DFT-LDA gives the AbC AcB-stacked antiparallel heterobilayer of CdI2-type ZnBr2 (top) and HfSe2 (bottom) (stacking notation starts at the bottom, capitals mark anions, common in-plane lattice imposed on the layers) (remark: not checked against measurements) an E_v vs. top-surface vacuum level of -5.385 eV and an energy of the conduction band bottom with the top-side vacuum level set to zero of -5.120 eV. rev-vdW-DF2//r²SCAN+rVV10 gives the etch step *OH + *OH → *O + H2O(g) (H2O forming from OH and a neighbouring OH; once the site has reacted with 2 HBr) on clean RuO2(110) slab (1.18 nm² surface cell) (remark: not checked against measurements; a better way to the gas may need less; its electronic state is in doubt; r2SCAN+rVV10's magnetism here may be an artefact; the initial surface may have a lower form) an overall barrier height with desorption, max(E_j − E_i) for state j after state i of 2.73 eV. PBEsol on rescaled r²SCAN geometries gives one F atom captured by the N monovacancy in diniobium nitride (space group #162) (ground-state N site, CN of F = 6 Nb, including the cost of creating the vacancy, F delivered from HF with H2 evolved, N to its elemental state) (remark: not checked against measurements) a solution energy without ZPE correction of 5.14 eV and a heat of solution with the ZPE correction calculated in r2SCAN of 5.07 eV. DFT (r2SCAN) predicts that one H atom captured in an O vacancy in a-InWZnO_x (In:W:Zn = 3:1:2) (q = +1, H–In = 1.88 and 1.96 Å, nearest O at 2.59 Å from H) (remark: a learned potential made the glass; this method's wavenumbers just missed their lab check) has a maximum harmonic vibrational wavenumber of H of 1476 cm⁻¹ and a net charge on H by Bader partitioning of -0.46 e.